Calculated properties

DFT (PBE) predicts that the (110) surface of L10 NiMn (space group P4/mmm) (8.2 Å film) has a magnetization M of 2.20 μ_B/atom.
DFT (PBEsol) predicts that hcp Ni (space group P63/mmc) has a magnetization M of 0.64 μ_B/atom. Experimentally, Ni (fcc, Fm-3m) has a saturation moment per atom of 0.6 μB.
DFT (PBEsol) gives the (100) face of Sr$_2$FeO$_3$Cl (space group P4/nmm) (5.8 Å film) (remark: not the ground state) a magnetization M of 0.62 μ_B/atom.
DFT (PBE) gives a two-dimensional (2D) nanosheet of Mg$_2$Fe$_2$Cl$_2$I$_5$Br a magnetization M of 0.67 μ_B/atom.
r2SCAN meta-GGA predicts that CoPt (space group P2/m) has a magnetization M of 1.15 μ_B/atom. Experiment gives CoPt (tetragonal, P4/mmm) a saturation moment per atom of 1.18 μB (low temperature).
DFT-LDA predicts that the (11-20) face of CoAl (space group R-3m) (6.8 Å film) has a magnetization M of 0.34 μ_B/atom.
HSE06 hybrid DFT predicts that hexagonal RbFeCl3 (space group P6_3/mmc, #194) has a magnetization M of 0.80 μ_B/atom.
r2SCAN+rVV10 gives the (001) face of α-Sr$_2$VO$_4$ (18.8 Å film) a magnetization M of 0.14 μ_B/atom.